We ran r²SCAN on Y4P3S (I4/mmm, #139) and found that its mean net atomic charge of Y from Bader analysis is 1.84 e, its mean net atomic charge of P from Bader analysis is -1.94 e and its mean net atomic charge of S from Bader analysis is -1.55 e.
When Sc6Ni5Sn (Cmmm) is calculated with r²SCAN, the mean net atomic charge of Sc from Bader analysis is 1.48 e, the mean net atomic charge of Ni from Bader analysis is -1.49 e and the mean net atomic charge of Sn from Bader analysis is -1.39 e.
When Ga4Ag5Mg2 (P-1, #2) is calculated with r²SCAN, the mean net atomic charge of Mg from Bader analysis is 1.57 e, the mean net atomic charge of Ag from Bader analysis is -0.43 e and the mean net atomic charge of Ga from Bader analysis is -0.25 e.
When Sm2OSeF2 (P63/m, #176) is calculated with r²SCAN, the mean net atomic charge of Sm from Bader analysis is 2.18 e, the mean net atomic charge of O from Bader analysis is -1.38 e, the mean net atomic charge of Se from Bader analysis is -1.32 e and the mean net atomic charge of F from Bader analysis is -0.83 e.
We ran r2SCAN+rVV10 on AgB2F8 (C2/m, #12) and found that its mean net atomic charge of Ag from Bader analysis is 1.42 e, its mean net atomic charge of B from Bader analysis is 2.52 e and its mean net atomic charge of F from Bader analysis is -0.81 e.
We ran r²SCAN on AuLaBaO3 (Cmcm, #63) and found that its mean net atomic charge of Ba from Bader analysis is 1.54 e, its mean net atomic charge of La from Bader analysis is 2.10 e, its mean net atomic charge of Au from Bader analysis is 0.18 e and its mean net atomic charge of O from Bader analysis is -1.27 e.
When Mn4O7F (Cc, #9) is calculated with r2SCAN+U, the mean net atomic charge of Mn from Bader analysis is 2.01 e, the mean net atomic charge of O from Bader analysis is -1.04 e and the mean net atomic charge of F from Bader analysis is -0.73 e.
We ran r2SCAN+U on Ce3CmZr4O14 (R-3m) and found that its mean net atomic charge of Ce from Bader analysis is 2.16 e, its mean net atomic charge of curium from Bader analysis is 2.16 e, its mean net atomic charge of Zr from Bader analysis is 2.68 e and its mean net atomic charge of O from Bader analysis is -1.38 e.
When Pb2K3Cl8 (P-1, #2) is calculated with r2SCAN+rVV10, the mean net atomic charge of K from Bader analysis is 0.86 e, the mean net atomic charge of Pb from Bader analysis is 1.40 e and the mean net atomic charge of Cl from Bader analysis is -0.67 e.
We ran r²SCAN on VBiAgO5 (C2/c, #15) and found that its mean net atomic charge of Ag from Bader analysis is 0.74 e, its mean net atomic charge of Bi from Bader analysis is 2.35 e, its mean net atomic charge of V from Bader analysis is 2.25 e and its mean net atomic charge of O from Bader analysis is -1.07 e.
We ran r²SCAN on Dy2Co3Ga9 (Cmcm) and found that its mean net atomic charge of Dy from Bader analysis is 1.47 e, its mean net atomic charge of Co from Bader analysis is -0.55 e and its mean net atomic charge of Ga from Bader analysis is -0.14 e.
When InSrCsBr6 (P312, #149) is calculated with r2SCAN+rVV10, the mean net atomic charge of Cs from Bader analysis is 0.87 e, the mean net atomic charge of Sr from Bader analysis is 1.59 e, the mean net atomic charge of In from Bader analysis is 1.55 e and the mean net atomic charge of Br from Bader analysis is -0.67 e.
When Na2Mn2(C2O4)3·2H2O (P21/c, #14) is calculated with r2SCAN+U+rVV10, the mean net atomic charge of Na from Bader analysis is 0.90 e, the mean net atomic charge of Mn from Bader analysis is 1.60 e, the mean net atomic charge of H from Bader analysis is 0.65 e, the mean net atomic charge of C from Bader analysis is 1.75 e and the mean net atomic charge of O from Bader analysis is -1.29 e.
When Ag2PtCa3 (Cmmm, #65) is calculated with r²SCAN, the mean net atomic charge of Ca from Bader analysis is 1.35 e, the mean net atomic charge of Pt from Bader analysis is -1.82 e and the mean net atomic charge of Ag from Bader analysis is -1.11 e.
We ran r²SCAN on Cu3Y (Pmmn, #59) and found that its mean net atomic charge of Y from Bader analysis is 1.69 e and its mean net atomic charge of Cu from Bader analysis is -0.56 e.
When Ba2AgTaO6 (Fm-3m) is calculated with r²SCAN, the mean net atomic charge of Ag from Bader analysis is 1.25 e, the mean net atomic charge of Ba from Bader analysis is 1.61 e, the mean net atomic charge of Ta from Bader analysis is 2.92 e and the mean net atomic charge of O from Bader analysis is -1.23 e.
When AlCo4Y4 (C2/m, #12) is calculated with r²SCAN, the mean net atomic charge of Y from Bader analysis is 1.48 e, the mean net atomic charge of Co from Bader analysis is -1.58 e and the mean net atomic charge of Al from Bader analysis is 0.41 e.
When LiHBrCl (Cm, #8) is calculated with r2SCAN+rVV10, the mean net atomic charge of Li from Bader analysis is 0.90 e, the mean net atomic charge of H from Bader analysis is 0.37 e, the mean net atomic charge of Br from Bader analysis is -0.82 e and the mean net atomic charge of Cl from Bader analysis is -0.45 e.
When Ga3ZnTi5 (P63/mcm, #193) is calculated with r²SCAN, the mean net atomic charge of Ti from Bader analysis is 1.02 e, the mean net atomic charge of Zn from Bader analysis is -0.61 e and the mean net atomic charge of Ga from Bader analysis is -1.49 e.
When BeAs2 (P21/c, #14) is calculated with r²SCAN, the mean net atomic charge of Be from Bader analysis is 1.56 e and the mean net atomic charge of As from Bader analysis is -0.78 e.
When In3ScY5 (P-62m, #189) is calculated with r²SCAN, the mean net atomic charge of Y from Bader analysis is 1.26 e, the mean net atomic charge of Sc from Bader analysis is 0.81 e and the mean net atomic charge of In from Bader analysis is -2.37 e.
When Na2CrHf2S6 (C2/m) is calculated with r²SCAN, the mean net atomic charge of Na from Bader analysis is 0.87 e, the mean net atomic charge of Cr from Bader analysis is 1.27 e, the mean net atomic charge of Hf from Bader analysis is 2.26 e and the mean net atomic charge of S from Bader analysis is -1.25 e.
When InZnAuY (F-43m, #216) is calculated with r²SCAN, the mean net atomic charge of Y from Bader analysis is 1.65 e, the mean net atomic charge of Au from Bader analysis is -1.35 e, the mean net atomic charge of Zn from Bader analysis is -0.41 e and the mean net atomic charge of In from Bader analysis is 0.11 e.
We ran r²SCAN on ScHfNiRh (F-43m) and found that its mean net atomic charge of Sc from Bader analysis is 1.56 e, its mean net atomic charge of Hf from Bader analysis is 1.51 e, its mean net atomic charge of Ni from Bader analysis is -1.17 e and its mean net atomic charge of Rh from Bader analysis is -1.90 e.
We ran r2SCAN+rVV10 on AgYBaTe3 (Cmcm, #63) and found that its mean net atomic charge of Ag from Bader analysis is -0.01 e, its mean net atomic charge of Ba from Bader analysis is 1.42 e, its mean net atomic charge of Y from Bader analysis is 1.87 e and its mean net atomic charge of Te from Bader analysis is -1.10 e.
When Ag3Zn (C2/m) is calculated with r²SCAN, the mean net atomic charge of Ag from Bader analysis is -0.09 e and the mean net atomic charge of Zn from Bader analysis is 0.28 e.
When Sr2ZnSbO6 (R-3) is calculated with r²SCAN, the mean net atomic charge of Sr from Bader analysis is 1.64 e, the mean net atomic charge of Zn from Bader analysis is 1.48 e, the mean net atomic charge of Sb from Bader analysis is 3.03 e and the mean net atomic charge of O from Bader analysis is -1.30 e.
We ran r2SCAN+rVV10 on Cs2TcI2Br4 (I4/mmm) and found that its mean net atomic charge of Cs from Bader analysis is 0.84 e, its mean net atomic charge of Tc from Bader analysis is 1.30 e, its mean net atomic charge of I from Bader analysis is -0.42 e and its mean net atomic charge of Br from Bader analysis is -0.54 e.
We ran r2SCAN+U on manganese trifluoride (MnF3) (P4/m, #83) and found that its mean net atomic charge of Mn from Bader analysis is 2.10 e and its mean net atomic charge of F from Bader analysis is -0.70 e.
When Sn2CuSeS3 (R-3m, #166) is calculated with r²SCAN, the mean net atomic charge of Cu from Bader analysis is 0.58 e, the mean net atomic charge of Sn from Bader analysis is 1.41 e, the mean net atomic charge of Se from Bader analysis is -0.72 e and the mean net atomic charge of S from Bader analysis is -0.89 e.
When Bi2La6ON (Fm-3m, #225) is calculated with r2SCAN+rVV10, the mean net atomic charge of La from Bader analysis is 1.15 e, the mean net atomic charge of Bi from Bader analysis is -1.78 e, the mean net atomic charge of O from Bader analysis is -1.48 e and the mean net atomic charge of N from Bader analysis is -1.86 e.
When IrNb8 (Fmmm, #69) is calculated with r²SCAN, the mean net atomic charge of Nb from Bader analysis is 0.24 e and the mean net atomic charge of Ir from Bader analysis is -1.94 e.